Calculated properties

r2SCAN+rVV10 gives an O atom (bonded to N) of intact adsorbed Co(CO)3(NO) on OH-terminated amorphous HfO2 (6.7 OH nm⁻²) (areal coverage of 0.84 per square nanometer) (remark: one small patch, and a learned potential made the glass) a length of the O–N bond of 1.14 Å and a z − z(top heavy atom of the adsorbate-free surface) of -0.2 Å.